Calculated properties

With r2SCAN+rVV10, we obtain for LiVF₃ (Pnc2) a cell volume per atom of 10 Å^3/atom. With DFT (r2SCAN), we obtain for LiZr₂N₃ (R3̄m) a cell volume per atom of 12 Å^3/atom.